DFT results

When a Cl atom (bonded to B, and to Hf of the surface) of intact adsorbed BCl3 on hydroxyl-covered monoclinic HfO2(001) with a bridging OH density of 7.6 × 10¹⁴ cm⁻² (coverage 0.95 per nm²) is calculated with HSE06 ΔSCF on r2SCAN+rVV10 geometries (remark: not checked against measurements), the Cl 2p3/2 binding energy shift relative to Cl bonded to B in gas-phase BCl3 is -2.49 eV.
When a Cl atom (in Cl2Si; bonded to Si, and to Al of the surface; Cl-Si 2.17 Å, Cl-surface Al 2.39 Å) of the adsorbed product of the step SiCl3* → SiCl2* + Cl* (earlier: Si2Cl6 dissociates at its bond to SiCl3; SiCl3 = trichlorosilyl) on bare α-Al2O3(0001) (coverage 0.73 per nm²) is calculated with PBEsol ΔSCF on r2SCAN+rVV10 geometries (remark: not checked against measurements; the product may have lower forms), the Cl 2p3/2 binding energy shift relative to Cl bonded to Si in gas-phase Si2Cl6 is -0.54 eV.
We ran RPBE ΔSCF on r2SCAN+rVV10 geometries on a Cl atom (bonded to Ti of the surface) of reacted SiH3Cl (split into SiH3 (on N and Ti) and Cl (on Ti)) on bare TiN (100) substrate (coverage 0.86 per nm²) (remark: not checked against measurements; other products may be lower) and found that its ΔBE(Cl 2p3/2) vs. Cl bonded to Si in SiH3Cl(g) (adsorbate-free surface work function Φ added) is -4.88 eV.
We ran PBEsol ΔSCF on r2SCAN+rVV10 geometries on a Cl atom (in Cl4W; bonded to W, and to Cu of the surface; one of 3 alike) of the adsorbed product of the step WCl5 → WCl4* + Cl* on pristine Cu(111) (coverage 1.14 per nm²) (remark: not checked against measurements; may be in another magnetic state; the product may have lower forms) and found that its ΔBE(Cl 2p3/2) vs. Cl bonded to H in HCl(g) (adsorbate-free surface work function Φ added) is -3.99 eV.